First-principles data

When SrMgS2 (Pmmn) is calculated with LDA, the electron effective mass is 0.45 m0.
We ran LDA on CO2 (P42/mnm) (P = 4 GPa) and found that its electron effective mass is 0.86 m0.
When cubic SrTiO3 (Pm-3m) (+3% shear strain between [001] and [110]) is calculated with LDA, the electron effective mass is 0.52 m0. In the lab, SrTiO3 (Pm-3m) shows an electron mass of 1.3 m_e (density-of-states, degenerate n-type, Schottky barrier tunnelling).
We ran optB88-vdW on BaCu2O2 (I41/amd) and found that its electron effective mass is 0.32 m0.
When Ga2Al5P4As3 (R3m) ((10-10) in-plane biaxial strain of +1%) is calculated with r²SCAN, the electron effective mass is 0.35 m0.
When C6H14O5 (C2) (at 3 GPa) is calculated with HISS, the electron effective mass is 2.82 m0.
When Ga2Te5 (I4/m) (shear strain of +3.38% between the [001] and [100] directions) is calculated with r²SCAN (remark: doubtful), the electron effective mass is 0.21 m0.
When Na4KI5 (R-3m) is calculated with mBJ, the electron effective mass is 0.37 m0.
When Ba2Zn2PSbO (Cm) is calculated with HSE06, the electron effective mass is 0.27 m0.
When BaGa2Al2O7 (R32) is calculated with HSE06, the electron effective mass is 0.47 m0.
We ran HLE16 on NiAs-type BaO ((10-10) in-plane biaxial strain of -2%) and found that its electron effective mass is 0.69 m0. Experimentally, unstrained BaO (phase not stated) has an electron mass of 0.59 m_e (600 K, Hall mobility).
We ran optB88-vdW on C4H4I2ZnN2 (Imma) (at 6 GPa) and found that its electron effective mass is 0.88 m0.